Au₅Rh₃Ti₄ in C2/m by r²SCAN -> density of states within about 0.4 eV of the Fermi level 0.935 states/eV per atom, highest zone-centre vibration of the computed cell 258.1 cm⁻¹, energy of mixing from TiRh2 and TiAu2 in the Cmmm structure 16.61 meV/atom
ordered PbS₁.₅Se₀.₂₅Te₀.₂₅ in R3m, on the lattice of Sn4S6SeTe by rev-vdW-DF2 -> density of states within about 0.4 eV of the Fermi level 0.407 states/eV per atom